At the r2SCAN + one-dimensional multiphonon theory with HSE06 coupling level, an aluminum–nitrogen divacancy in aluminium nitride (total magnetic moment 1 μB for q = -1 and 0 μB for q = -2) (remark: the carrier changes its orbital on the way; such values missed their lab check badly, and real capture can be far faster) shows a direct nonradiative multiphonon electron capture cross section at T = 300 K, initial charge state -1 of 1.8e-22 cm².

According to HISS + one-dimensional multiphonon theory with HSE06 coupling, Ge on Si's site next to interstitial Si in diamond cubic Si (Fd-3m) (net spin 1 μB at charge +1 and 0 μB at charge 0, in a metastable form at charge +1) (remark: it has rearranged away from the named sites; one charge is never the lowest (negative U); from an extrapolated curve; other routes probably dominate; such values missed their lab check badly, and real capture can be far faster) has a direct nonradiative multiphonon electron capture cross section at T = 300 K, initial charge state +1 of 1.4e-19 cm².

According to HSE06 + one-dimensional multiphonon theory, a pair made of a vacancy on the indium sublattice and an interstitial fluorine atom in cubic indium sesquioxide (In site surrounded by 6 O atoms averaging 2.19 Å away, m_tot(q = 0) = 2 μB, m_tot(q = -1) = 1 μB) (remark: the same atoms are lower as another defect; one charge is never the lowest (negative U); other routes probably dominate; such values missed their lab check badly, and real capture can be far faster) has a direct nonradiative multiphonon electron capture cross section at T = 300 K, initial charge state 0 of 9.5e-20 cm², a direct nonradiative multiphonon electron capture cross section at T = 150 K, initial charge state 0 of 2e-21 cm², a direct nonradiative multiphonon electron capture cross section at T = 450 K, initial charge state 0 of 4.8e-19 cm², a direct multiphonon rate coefficient for electron capture at T = 300 K into the defect with initial charge q = 0 of 2.4e-12 cm³/s and an activation energy of the electron capture cross-section near 300 K, charge state 0 of 0.12 eV.

At the HISS + one-dimensional multiphonon theory with HSE06 coupling level, a pair made of a carbon dopant on a silicon site and a carbon dopant on a silicon site in β-trisilicon tetranitride (No. 176) (N↑ − N↓ equivalent to 1 μB at q = -1 and 0 μB at q = -2, higher-lying local minimum at q = -2) (remark: one charge is never the lowest (negative U); depends on where the coupling is taken; such values missed their lab check badly, and real capture can be far faster) shows a direct nonradiative multiphonon electron capture cross section at T = 300 K, initial charge state -1 of 5.1e-18 cm².

At the DD-r2SCAN + one-dimensional multiphonon theory with HSE06 coupling level, a mercury dopant on a tin site in rutile stannic oxide (No. 136) (total magnetic moment 2 μB for q = 0 and 1 μB for q = -1) (remark: other routes probably dominate; such values missed their lab check badly, and real capture can be far faster) shows a σp (direct multiphonon, 300 K, q = -1) of 3.7e-22 cm².

According to DD-r2SCAN + one-dimensional multiphonon theory with HSE06 coupling, C on Si's site next to Cl on C's site in 4H-SiC (P63mc) (on the hexagonal site of C and the quasi-cubic site of Si, net spin 1 μB at charge +2 and 0 μB at charge +1, in a metastable form at charge +2) (remark: such values missed their lab check badly, and real capture can be far faster) has a σp (direct multiphonon, 300 K, q = +1) of 5e-23 cm².

According to HISS + one-dimensional multiphonon theory with HSE06 coupling, a pair made of a strontium dopant on a hafnium site and a vacancy on the oxygen sublattice in m-hafnium dioxide (O site surrounded by 3 Hf atoms averaging 2.08 Å away, m_tot(q = 0) = 0 μB, m_tot(q = -1) = 1 μB) (remark: from an extrapolated curve; such values missed their lab check badly, and real capture can be far faster) has a direct nonradiative multiphonon electron capture cross section at T = 300 K, initial charge state 0 of 1.2e-14 cm².

At the HISS + one-dimensional multiphonon theory with HSE06 coupling level, Sc on Ga's site next to interstitial N in wurtzite GaN (P63mc) (net spin 1 μB at charge +2 and 2 μB at charge +1) (remark: the carrier changes its orbital on the way; from an extrapolated curve; such values missed their lab check badly, and real capture can be far faster) shows a σp (direct multiphonon, 300 K, q = +1) of 1.5e-17 cm².

At the r2SCAN + one-dimensional multiphonon theory with HSE06 coupling level, a pair made of a tin dopant on a gallium site and a vacancy on the zinc sublattice in indium gallium zinc oxide (No. 10) (ordered cations, spin moment of 1 μB in the 0 charge state and 0 μB in the -1 charge state) (remark: one charge is never the lowest (negative U); such values missed their lab check badly, and real capture can be far faster) shows a direct nonradiative multiphonon electron capture cross section at T = 300 K, initial charge state 0 of 8.2e-21 cm².

According to HISS + one-dimensional multiphonon theory with HSE06 coupling, an arsenic dopant on an aluminum site in corundum (aluminium oxide) (total magnetic moment 0 μB for q = +2 and 1 μB for q = +1) (remark: one charge is never the lowest (negative U); from an extrapolated curve; other routes probably dominate; such values missed their lab check badly, and real capture can be far faster) has a direct nonradiative multiphonon electron capture cross section at T = 300 K, initial charge state +2 of 3.3e-17 cm².